Calculated properties

Within rev-vdW-DF2, CH<sub>3</sub>CHCH<sub>2</sub> surface species on an WSi<sub>2</sub>(112) slab (tetragonal, Si-terminated) (remark: this method missed its lab check on binding energies) is found to have a ΔG<sub>ads</sub> (harmonic approximation, 200 °C, 10 Pa) of 0.03 eV, a ΔG<sub>ads</sub> (harmonic approximation, 300 °C, 10 Pa) of 0.30 eV and a ΔG<sub>ads</sub> (harmonic approximation, 400 °C, 10 Pa) of 0.58 eV.

Within r²SCAN+rVV10//rev-vdW-DF2, RhF<sub>3</sub>/RhAl(110) with mixed Al/Rh termination (remark: the same calculation in rev-vdW-DF2 missed its lab check on binding energies; some starts fell apart, so it may be short-lived) is found to have a ΔG<sub>ads</sub> (harmonic approximation, 200 °C, 10 Pa) of -3.70 eV, a ΔG<sub>ads</sub> (harmonic approximation, 300 °C, 10 Pa) of -3.41 eV and a ΔG<sub>ads</sub> (harmonic approximation, 400 °C, 10 Pa) of -3.13 eV.

NHNH on Mo(321) was studied in RPBE//rev-vdW-DF2 (remark: the same calculation in rev-vdW-DF2 missed its lab check on binding energies), where its ΔG<sub>ads</sub> (harmonic approximation, 200 °C, 10 Pa) equals -1.38 eV, its ΔG<sub>ads</sub> (harmonic approximation, 300 °C, 10 Pa) equals -1.12 eV and its ΔG<sub>ads</sub> (harmonic approximation, 400 °C, 10 Pa) equals -0.86 eV.

Within r²SCAN+rVV10//rev-vdW-DF2, HMe-amd adsorbed on Co/Si-terminated CoSi(100) (HMe-amd: N,N'-dimethylacetamidine) (remark: the same calculation in rev-vdW-DF2 missed its lab check on binding energies; the slab's lower magnetic state isn't used) is found to have a ΔG<sub>ads</sub> (harmonic approximation, 200 °C, 10 Pa) of -0.62 eV, a ΔG<sub>ads</sub> (harmonic approximation, 300 °C, 10 Pa) of -0.31 eV and a ΔG<sub>ads</sub> (harmonic approximation, 400 °C, 10 Pa) of 0.00 eV.

Within optB88-vdW//rev-vdW-DF2, CO<sub>2</sub> on Rh(111) (remark: the same calculation in rev-vdW-DF2 missed its lab check on binding energies) is found to have a ΔG<sub>ads</sub> (harmonic approximation, 200 °C, 10 Pa) of 0.71 eV, a ΔG<sub>ads</sub> (harmonic approximation, 300 °C, 10 Pa) of 0.90 eV and a ΔG<sub>ads</sub> (harmonic approximation, 400 °C, 10 Pa) of 1.08 eV.

CH3Br adsorbed on Al-terminated Al3Ti(110) was studied in rev-vdW-DF2 (remark: this method missed its lab check on binding energies), where its ΔG<sub>ads</sub> (harmonic approximation, 200 °C, 10 Pa) equals 0.69 eV, its ΔG<sub>ads</sub> (harmonic approximation, 300 °C, 10 Pa) equals 0.90 eV and its ΔG<sub>ads</sub> (harmonic approximation, 400 °C, 10 Pa) equals 1.10 eV.

CO2 adsorbed on Ru(10-11) was studied in r²SCAN+rVV10//rev-vdW-DF2 (remark: the same calculation in rev-vdW-DF2 missed its lab check on binding energies), where its ΔG<sub>ads</sub> (harmonic approximation, 200 °C, 10 Pa) equals 0.03 eV, its ΔG<sub>ads</sub> (harmonic approximation, 300 °C, 10 Pa) equals 0.28 eV and its ΔG<sub>ads</sub> (harmonic approximation, 400 °C, 10 Pa) equals 0.53 eV.

Within rev-vdW-DF2, SiBr<sub>3</sub>N(CH<sub>3</sub>)<sub>2</sub>* on Si-terminated TiSi(210) (cell axes b < c < a) (remark: this method missed its lab check on binding energies) is found to have a ΔG<sub>ads</sub> (harmonic approximation, 200 °C, 10 Pa) of 0.36 eV, a ΔG<sub>ads</sub> (harmonic approximation, 300 °C, 10 Pa) of 0.64 eV and a ΔG<sub>ads</sub> (harmonic approximation, 400 °C, 10 Pa) of 0.92 eV.

CuI on Cu(111) was studied in optB88-vdW//rev-vdW-DF2 (remark: the same calculation in rev-vdW-DF2 missed its lab check on binding energies), where its ΔG<sub>ads</sub> (harmonic approximation, 200 °C, 10 Pa) equals -1.41 eV, its ΔG<sub>ads</sub> (harmonic approximation, 300 °C, 10 Pa) equals -1.17 eV and its ΔG<sub>ads</sub> (harmonic approximation, 400 °C, 10 Pa) equals -0.94 eV.

Within optB88-vdW//rev-vdW-DF2, chd adsorbed on Si/Ti-terminated C54-TiSi2(131) (axes a < b < c) (chd: 1,3-cyclohexadiene) (remark: the same calculation in rev-vdW-DF2 missed its lab check on binding energies) is found to have a ΔG<sub>ads</sub> (harmonic approximation, 200 °C, 10 Pa) of -0.44 eV, a ΔG<sub>ads</sub> (harmonic approximation, 300 °C, 10 Pa) of -0.16 eV and a ΔG<sub>ads</sub> (harmonic approximation, 400 °C, 10 Pa) of 0.11 eV.

Within rev-vdW-DF2, AlH(CH<sub>3</sub>)Cl adsorbed on θ-CuAl<sub>2</sub>(001) with Al termination (remark: this method missed its lab check on binding energies) is found to have a ΔG<sub>ads</sub> (harmonic approximation, 200 °C, 10 Pa) of -0.40 eV, a ΔG<sub>ads</sub> (harmonic approximation, 300 °C, 10 Pa) of -0.14 eV and a ΔG<sub>ads</sub> (harmonic approximation, 400 °C, 10 Pa) of 0.13 eV.

Within r²SCAN+rVV10//rev-vdW-DF2, SiCl<sub>3</sub>F* on mixed Ru/Si-terminated RuSi(110) (CsCl structure) (remark: the same calculation in rev-vdW-DF2 missed its lab check on binding energies) is found to have a ΔG<sub>ads</sub> (harmonic approximation, 200 °C, 10 Pa) of 0.72 eV, a ΔG<sub>ads</sub> (harmonic approximation, 300 °C, 10 Pa) of 0.96 eV and a ΔG<sub>ads</sub> (harmonic approximation, 400 °C, 10 Pa) of 1.19 eV.

Within rev-vdW-DF2, Al(EtCp) adsorbed on Al/Ni-terminated NiAl(110) (remark: this method missed its lab check on binding energies) is found to have a ΔG<sub>ads</sub> (harmonic approximation, 200 °C, 10 Pa) of -1.15 eV, a ΔG<sub>ads</sub> (harmonic approximation, 300 °C, 10 Pa) of -0.87 eV and a ΔG<sub>ads</sub> (harmonic approximation, 400 °C, 10 Pa) of -0.60 eV.

HfBr<sub>3</sub>* on Si-terminated HfSi(210) (cell axes b < c < a) was studied in optB88-vdW//rev-vdW-DF2 (remark: the same calculation in rev-vdW-DF2 missed its lab check on binding energies), where its ΔG<sub>ads</sub> (harmonic approximation, 200 °C, 10 Pa) equals -2.55 eV, its ΔG<sub>ads</sub> (harmonic approximation, 300 °C, 10 Pa) equals -2.27 eV and its ΔG<sub>ads</sub> (harmonic approximation, 400 °C, 10 Pa) equals -1.99 eV.

W(CO)<sub>6</sub> on W(110) was studied in optB88-vdW//rev-vdW-DF2 (remark: the same calculation in rev-vdW-DF2 missed its lab check on binding energies), where its ΔG<sub>ads</sub> (harmonic approximation, 200 °C, 10 Pa) equals 0.81 eV, its ΔG<sub>ads</sub> (harmonic approximation, 300 °C, 10 Pa) equals 1.07 eV and its ΔG<sub>ads</sub> (harmonic approximation, 400 °C, 10 Pa) equals 1.33 eV.

Within optB88-vdW//rev-vdW-DF2, MoOCl2 adsorbed on Mo/Si-terminated tetragonal MoSi2(110) (remark: the same calculation in rev-vdW-DF2 missed its lab check on binding energies) is found to have a ΔG<sub>ads</sub> (harmonic approximation, 200 °C, 10 Pa) of -3.00 eV, a ΔG<sub>ads</sub> (harmonic approximation, 300 °C, 10 Pa) of -2.69 eV and a ΔG<sub>ads</sub> (harmonic approximation, 400 °C, 10 Pa) of -2.38 eV.

Zn(C<sub>2</sub>H<sub>5</sub>)(acac) on Co(0001) (acac: acetylacetonate) was studied in r²SCAN+rVV10//rev-vdW-DF2 (remark: the same calculation in rev-vdW-DF2 missed its lab check on binding energies; a bond is so stretched that an adsorbate may be little more than its pieces; some starts fell apart, so it may be short-lived), where its ΔG<sub>ads</sub> (harmonic approximation, 200 °C, 10 Pa) equals -0.48 eV, its ΔG<sub>ads</sub> (harmonic approximation, 300 °C, 10 Pa) equals -0.17 eV and its ΔG<sub>ads</sub> (harmonic approximation, 400 °C, 10 Pa) equals 0.13 eV.

EtCpH adsorbed on Ni/Si-terminated NiSi(010) (axes b < a < c) (EtCpH: 1-ethylcyclopentadiene) was studied in optB88-vdW//rev-vdW-DF2 (remark: the same calculation in rev-vdW-DF2 missed its lab check on binding energies), where its ΔG<sub>ads</sub> (harmonic approximation, 200 °C, 10 Pa) equals -0.88 eV, its ΔG<sub>ads</sub> (harmonic approximation, 300 °C, 10 Pa) equals -0.57 eV and its ΔG<sub>ads</sub> (harmonic approximation, 400 °C, 10 Pa) equals -0.27 eV.

CH<sub>3</sub>I adsorbate on Ni-terminated δ-Ni<sub>2</sub>Si(100) (lattice axes b < a < c) was studied in r²SCAN+rVV10//rev-vdW-DF2 (remark: the same calculation in rev-vdW-DF2 missed its lab check on binding energies), where its ΔG<sub>ads</sub> (harmonic approximation, 200 °C, 10 Pa) equals -0.14 eV, its ΔG<sub>ads</sub> (harmonic approximation, 300 °C, 10 Pa) equals 0.09 eV and its ΔG<sub>ads</sub> (harmonic approximation, 400 °C, 10 Pa) equals 0.31 eV.

Within rev-vdW-DF2, CH<sub>3</sub> adsorbed on the Si-terminated Mo<sub>5</sub>Si<sub>3</sub>(110) surface (remark: this method missed its lab check on binding energies) is found to have a ΔG<sub>ads</sub> (harmonic approximation, 200 °C, 10 Pa) of -1.09 eV, a ΔG<sub>ads</sub> (harmonic approximation, 300 °C, 10 Pa) of -0.84 eV and a ΔG<sub>ads</sub> (harmonic approximation, 400 °C, 10 Pa) of -0.59 eV.

N<sub>2</sub>(ads) on β-Mo<sub>2</sub>N(001) (Mo/N-term.) was studied in r²SCAN+rVV10//rev-vdW-DF2 (remark: the same calculation in rev-vdW-DF2 missed its lab check on binding energies), where its ΔG<sub>ads</sub> (harmonic approximation, 200 °C, 10 Pa) equals -0.29 eV, its ΔG<sub>ads</sub> (harmonic approximation, 300 °C, 10 Pa) equals -0.04 eV and its ΔG<sub>ads</sub> (harmonic approximation, 400 °C, 10 Pa) equals 0.21 eV.

Within r²SCAN+rVV10//rev-vdW-DF2, CH<sub>2</sub>CHCCH/IrSi(011), Si-terminated, axes b < a < c (remark: the same calculation in rev-vdW-DF2 missed its lab check on binding energies) is found to have a ΔG<sub>ads</sub> (harmonic approximation, 200 °C, 10 Pa) of -1.71 eV, a ΔG<sub>ads</sub> (harmonic approximation, 300 °C, 10 Pa) of -1.40 eV and a ΔG<sub>ads</sub> (harmonic approximation, 400 °C, 10 Pa) of -1.09 eV.

CH<sub>2</sub>NH on (010)-oriented ScSi with a mixed Sc/Si terminating layer (crystal axes chosen so that c < a < b) was studied in RPBE//rev-vdW-DF2 (remark: the same calculation in rev-vdW-DF2 missed its lab check on binding energies), where its ΔG<sub>ads</sub> (harmonic approximation, 200 °C, 10 Pa) equals 0.05 eV, its ΔG<sub>ads</sub> (harmonic approximation, 300 °C, 10 Pa) equals 0.30 eV and its ΔG<sub>ads</sub> (harmonic approximation, 400 °C, 10 Pa) equals 0.55 eV.

Within optB88-vdW//rev-vdW-DF2, CO adsorbed on the Si-terminated NbSi<sub>2</sub>(10-12) surface (remark: the same calculation in rev-vdW-DF2 missed its lab check on binding energies) is found to have a ΔG<sub>ads</sub> (harmonic approximation, 200 °C, 10 Pa) of -0.23 eV, a ΔG<sub>ads</sub> (harmonic approximation, 300 °C, 10 Pa) of 0.00 eV and a ΔG<sub>ads</sub> (harmonic approximation, 400 °C, 10 Pa) of 0.22 eV.

Within rev-vdW-DF2, AlCpCl2 adsorbed on Al/Ir-terminated IrAl(110) (remark: this method missed its lab check on binding energies) is found to have a ΔG<sub>ads</sub> (harmonic approximation, 200 °C, 10 Pa) of -1.64 eV, a ΔG<sub>ads</sub> (harmonic approximation, 300 °C, 10 Pa) of -1.33 eV and a ΔG<sub>ads</sub> (harmonic approximation, 400 °C, 10 Pa) of -1.02 eV.

Al(CH3)3 adsorbed on Ni(111) was studied in rev-vdW-DF2 (remark: this method missed its lab check on binding energies; some starts fell apart, so it may be short-lived), where its ΔG<sub>ads</sub> (harmonic approximation, 200 °C, 10 Pa) equals -0.16 eV, its ΔG<sub>ads</sub> (harmonic approximation, 300 °C, 10 Pa) equals 0.12 eV and its ΔG<sub>ads</sub> (harmonic approximation, 400 °C, 10 Pa) equals 0.38 eV.

CH<sub>3</sub>NC(CH<sub>3</sub>)NCH<sub>2</sub> on Ir(111) was studied in rev-vdW-DF2 (remark: this method missed its lab check on binding energies), where its ΔG<sub>ads</sub> (harmonic approximation, 200 °C, 10 Pa) equals -1.77 eV, its ΔG<sub>ads</sub> (harmonic approximation, 300 °C, 10 Pa) equals -1.46 eV and its ΔG<sub>ads</sub> (harmonic approximation, 400 °C, 10 Pa) equals -1.16 eV.

Within optB88-vdW//rev-vdW-DF2, Al(CH3CH(CH2)CH3)2(EtCp) adsorbed on Al/Co-terminated CoAl(110) (remark: the same calculation in rev-vdW-DF2 missed its lab check on binding energies; the program warned about an electronic state) is found to have a ΔG<sub>ads</sub> (harmonic approximation, 200 °C, 10 Pa) of -1.37 eV, a ΔG<sub>ads</sub> (harmonic approximation, 300 °C, 10 Pa) of -1.03 eV and a ΔG<sub>ads</sub> (harmonic approximation, 400 °C, 10 Pa) of -0.69 eV.

CH3CH(CH3)CH3 adsorbed on Al-terminated γ-TiAl(110) was studied in rev-vdW-DF2 (remark: this method missed its lab check on binding energies), where its ΔG<sub>ads</sub> (harmonic approximation, 200 °C, 10 Pa) equals 0.75 eV, its ΔG<sub>ads</sub> (harmonic approximation, 300 °C, 10 Pa) equals 0.96 eV and its ΔG<sub>ads</sub> (harmonic approximation, 400 °C, 10 Pa) equals 1.17 eV.

Within optB88-vdW//rev-vdW-DF2, SiH2F2 adsorbed on Si-terminated PtSi(011) (axes b < a < c) (remark: the same calculation in rev-vdW-DF2 missed its lab check on binding energies) is found to have a ΔG<sub>ads</sub> (harmonic approximation, 200 °C, 10 Pa) of 0.78 eV, a ΔG<sub>ads</sub> (harmonic approximation, 300 °C, 10 Pa) of 0.99 eV and a ΔG<sub>ads</sub> (harmonic approximation, 400 °C, 10 Pa) of 1.20 eV.

AlBr<sub>3</sub>/Al<sub>3</sub>Sc(111) with mixed Al/Sc termination was studied in r²SCAN+rVV10//rev-vdW-DF2 (remark: the same calculation in rev-vdW-DF2 missed its lab check on binding energies), where its ΔG<sub>ads</sub> (harmonic approximation, 200 °C, 10 Pa) equals -0.83 eV, its ΔG<sub>ads</sub> (harmonic approximation, 300 °C, 10 Pa) equals -0.58 eV and its ΔG<sub>ads</sub> (harmonic approximation, 400 °C, 10 Pa) equals -0.34 eV.

Within RPBE//rev-vdW-DF2, Al(CH<sub>3</sub>CH(CH<sub>2</sub>)CH<sub>3</sub>)Cl<sub>2</sub> adspecies on the Al-terminated (100) surface of RuAl (remark: the same calculation in rev-vdW-DF2 missed its lab check on binding energies) is found to have a ΔG<sub>ads</sub> (harmonic approximation, 200 °C, 10 Pa) of 0.23 eV, a ΔG<sub>ads</sub> (harmonic approximation, 300 °C, 10 Pa) of 0.52 eV and a ΔG<sub>ads</sub> (harmonic approximation, 400 °C, 10 Pa) of 0.81 eV.